Q: What does HSE06 give for AsIn₂P(11-20) surface (No. 187) (7.7 Å thin film)?
A: The calculated energy band gap is 0.00 eV.

Task: estimate the PBEsol result for intermetallic LaRu₂NiGa₄(10-10) surface (No. 166) (3.6 Å thin film).
Answer: WF 3.84 eV

Task: estimate the WC result for the point defect Ge_Te in magnesium telluride (MgTe) (No. 216) (1/16 substitution) (remark: doubtful: it includes the strain energy of another functional's geometry).
Answer: substitution energy 3.89 eV

Task: estimate the LDA result for S substituting for Cl (site 3 of 3) in a sheet of VNICl3 (16.7% S) (remark: doubtful).
Answer: net μ_spin per cell 0.018 μ_B and highest spin moment of any atom 0.003 μ_B

Q: What does PBEsol give for the point defect B_N (4-fold site) in niobium nitride (Nb₄N₅) (No. 87) (1/20 substitution)?
A: The electronic DOS in a window of about ±0.4 eV centered on the Fermi energy is 0.266 states/eV per atom.

Q: What does vdW-DF-C09 give for I₄SSeSr₄ (No. 12)?
A: The cell volume per atom is 36.5 Å3/atom.

Task: estimate the HSE06 result for the point defect Cd_Zn in At₄Au₂Zn (No. 111) (1/4 substitution).
Answer: calculated largest gap near E_F 1.091 eV and calculated highest occupied to lowest unoccupied eigenvalue gap 1.091 eV

Task: estimate the PBEsol result for a film with its surfaces parallel to the (10-10) planes of AsHf₆Sb₂ (~13 Å thick, indexed on the ordered crystal's axes, outermost Hf replaced by Nb).
Answer: WF 4.10 eV

Q: What does HSE06 give for the neutral point defect V_P (site 2 of 4) in Al₅As₂InP₄ (No. 6) (24-atom supercell)?
A: The calculated largest gap near E_F is 0.746 eV and the calculated highest occupied to lowest unoccupied eigenvalue gap is 0.000 eV.

Q: What does PBEsol give for the (100) surface of BaPd2Ag4 (I4/mmm) (3.5 Å film)?
A: The WF is 4.65 eV.

Task: estimate the LDA result for As₃GeInZn(010) surface (No. 8) (8.2 Å thin film).
Answer: E_vac − E_CBM 4.63 eV

Task: estimate the r2SCAN result for Au substituting for Ni in HNiOCl (Cm) (1 in 9).
Answer: net μ_spin per cell 17 μ_B and highest spin moment of any atom 1.630 μ_B

Task: estimate the r2SCAN result for the point defect Ru_V in aluminum vanadium oxide (AlVO₄) (No. 216) (1/4 substitution).
Answer: substitution energy 7.63 eV

Q: What does rVV10 give for B2 IrSc(110) surface (No. 221) (6.8 Å thin film)?
A: The WF is 4.48 eV.

Task: estimate the PBEsol result for CaLa₂O₄RhS₂ (No. 2) (remark: doubtful: the cell and its end members may not have kept one structure).
Answer: CaLa₂RhO₆–CaLa₂RhS₆ mixing energy (R-3 endmembers as reference) 11.35 meV per atom

Q: What does HSE06 give for the (100) face of titanium platinum silicide (TiPtSi₂) (No. 31) (10.0 Å thin film) (remark: doubtful: it includes the strain energy of another functional's geometry)?
A: The surface energy σ is 1.11 J m-2.